Calculated properties

Formula, System, Method, Remark, Result
a-In-Ga-O (cation ratio In:Ga = 2:1), "O atom (bonded to 4 In at 2.12 to 2.28 Å), non-defective cell, melt-quench realization 1", LAK on r2SCAN geometries, such values missed their lab check; a learned potential made the glass, ¹⁷O QCC (C_Q) 1.41 MHz
amorphous In-Ga-Zn oxide (In:Ga:Zn = 1:1:2), "O atom (bonded to 2 Ga and 1 Zn; 2.22 Å from the defect) at an O vacancy (charge +2; the missing O was bonded to 2 Ga and 1 Zn; nearest metals Ga at 2.1 Å, Zn at 2.4 Å, Zn at 3.1 Å, Ga at 3.2 Å and Zn at 3.5 Å)", LAK on r2SCAN geometries, such values missed their lab check; a learned potential made the glass, ¹⁷O QCC (C_Q) 4.83 MHz
low-density a-InGaZnO4 model with ρ = 5.24 g·cm⁻³, "O atom (bonded to 1 In, 1 Ga and 1 Zn; 3.18 Å from the defect) at interstitial H (charge -1; as a hydroxyl; nearest metals In at 2.6 Å, In at 2.6 Å, Ga at 2.7 Å, Ga at 2.8 Å and In at 2.8 Å)", HSE06 on r2SCAN geometries, "such values missed their lab check; a learned potential made the glass; metals trap two of the electrons, and in HSE06 such forms are almost never as stable as charge +1", ¹⁷O QCC (C_Q) 5.14 MHz
a-InGaZnO (In:Ga:Zn = 3:1:2), "O atom (bonded to 3 In; 2.93 Å from the defect) at an O vacancy (charge 0; the missing O was bonded to 3 In and 1 Zn; nearest metals Zn at 1.6 Å, In at 1.9 Å, In at 2.5 Å, In at 2.9 Å and In at 3.1 Å)", LAK on r2SCAN geometries, such values missed their lab check; a learned potential made the glass; it may ionize in a larger cell, ¹⁷O QCC (C_Q) 5.16 MHz
amorphous In-Ga-Zn oxide (In:Ga:Zn = 5:1:3), "O atom (bonded to 2 In and 2 Zn; 3.66 Å from the defect) at interstitial H (charge +1; as a hydroxyl; nearest metals In at 2.5 Å, In at 2.5 Å, In at 3.0 Å, In at 3.0 Å and In at 3.0 Å)", r2SCAN, such values missed their lab check; a learned potential made the glass, ¹⁷O QCC (C_Q) 2.34 MHz; electric field gradient asymmetry parameter 0.46
a-InGaZnO (In:Ga:Zn = 2:1:2), "O atom (bonded to 1 In, 1 Ga and 1 Zn; 2.95 Å from the defect) at interstitial H (charge -1; as H on metal; nearest metals Zn at 1.6 Å, In at 2.0 Å, Zn at 2.8 Å, Zn at 3.5 Å and Zn at 3.6 Å)", HSE06 on r2SCAN geometries, such values missed their lab check; a learned potential made the glass; usually not the lowest form at this charge, ¹⁷O QCC (C_Q) 5.43 MHz
amorphous In-Zn oxide (In:Zn = 1:3), "O atom (bonded to 1 In and 3 Zn; 3.82 Å from the defect) at an O vacancy (charge 0; the missing O was bonded to 1 In and 3 Zn; nearest metals Zn at 1.4 Å, Zn at 1.8 Å, In at 2.0 Å, Zn at 2.5 Å and Zn at 3.1 Å)", HSE06 on r2SCAN geometries, such values missed their lab check; a learned potential made the glass; the structure isn't a minimum in HSE06, ¹⁷O QCC (C_Q) 5.62 MHz
a-In-Ga-O (cation ratio In:Ga = 1:2), "O atom (bonded to 3 Ga; to 1 In and 3 Ga without the defect; 3.89 Å from the defect) at interstitial H (charge -1; as a hydroxyl; nearest metals Ga at 2.3 Å, Ga at 2.5 Å, In at 2.7 Å, Ga at 2.9 Å and In at 3.1 Å)", HSE06 on r2SCAN geometries, "such values missed their lab check; a learned potential made the glass; metals trap two of the electrons, and in HSE06 such forms are almost never as stable as charge +1", ¹⁷O QCC (C_Q) 6.27 MHz
a-InGaZnO (In:Ga:Zn = 2:2:1), "O atom (bonded to 1 In and 2 Ga; 3.76 Å from the defect) at interstitial H (charge -1; as a hydroxyl; nearest metals Zn at 2.5 Å, In at 2.7 Å, Zn at 2.7 Å, In at 3.0 Å and Ga at 3.1 Å)", HSE06 on r2SCAN geometries, "such values missed their lab check; a learned potential made the glass; metals trap two of the electrons, and in HSE06 such forms are almost never as stable as charge +1", ¹⁷O QCC (C_Q) 5.27 MHz
a-InGaZnO (In:Ga:Zn = 1:3:6), "O atom (bonded to 1 Ga and 3 Zn; 3.92 Å from the defect) at interstitial H (charge +1; as a hydroxyl; nearest metals Ga at 2.4 Å, Zn at 2.4 Å, Ga at 2.6 Å, In at 2.9 Å and Ga at 3.1 Å)", r2SCAN, such values missed their lab check; a learned potential made the glass, ¹⁷O QCC (C_Q) 2.93 MHz; electric field gradient asymmetry parameter 0.85
amorphous In-Ga-Zn oxide (In:Ga:Zn = 2:1:1), "O atom (bonded to 2 In and 2 Zn; 3.87 Å from the defect) at interstitial H (charge +1; as a hydroxyl; nearest metals Zn at 2.4 Å, In at 2.6 Å, Zn at 2.6 Å, Ga at 2.7 Å and In at 2.8 Å)", HSE06 on r2SCAN geometries, such values missed their lab check; a learned potential made the glass; includes a lasting rearrangement of the glass, ¹⁷O QCC (C_Q) 3.70 MHz
a-InGaZnO (In:Ga:Zn = 5:1:6), "O atom (bonded to 2 In and 2 Zn; 3.05 Å from the defect) at interstitial H (charge -1; as H on metal; nearest metals Zn at 1.7 Å, Zn at 1.8 Å, Zn at 2.7 Å, Zn at 3.1 Å and Zn at 3.2 Å)", HSE06 on r2SCAN geometries, such values missed their lab check; a learned potential made the glass; usually not the lowest form at this charge, ¹⁷O QCC (C_Q) -2.41 MHz
a-InGaZnO (In:Ga:Zn = 4:2:3), "O atom (bonded to 1 In and 3 Ga at 1.91 to 2.25 Å), non-defective cell, melt-quench realization 6", HSE06 on r2SCAN geometries, such values missed their lab check; a learned potential made the glass, ¹⁷O QCC (C_Q) 2.53 MHz
a-InGaZnO (In:Ga:Zn = 1:3:2), "O atom (bonded to 1 Ga and 2 Zn; 1.62 Å from the defect) at interstitial H (charge +1; as a hydroxyl; nearest metals Ga at 2.5 Å, Zn at 2.6 Å, Zn at 2.6 Å, Zn at 2.7 Å and Zn at 2.7 Å)", HSE06 on r2SCAN geometries, such values missed their lab check; a learned potential made the glass, ¹⁷O QCC (C_Q) 3.29 MHz
a-InGaZnO (In:Ga:Zn = 1:1:4), "O atom (bonded to 1 In, 1 Ga and 1 Zn; 2.82 Å from the defect) at an O vacancy holding two H (charge 0; as two H on metals; the missing O was bonded to 2 Ga and 1 Zn; nearest metals Zn at 1.9 Å, Ga at 1.9 Å, Ga at 2.1 Å, Ga at 3.0 Å and Ga at 3.1 Å)", LAK on r2SCAN geometries, such values missed their lab check; a learned potential made the glass; includes a lasting rearrangement of the glass, ¹⁷O QCC (C_Q) 5.00 MHz
a-InGaZnO (In:Ga:Zn = 10:1:1), "O atom (bonded to 2 In and 1 Ga at 1.90 to 2.17 Å), non-defective cell, melt-quench realization 2", r2SCAN, such values missed their lab check; a learned potential made the glass, ¹⁷O QCC (C_Q) 4.44 MHz; electric field gradient asymmetry parameter 0.48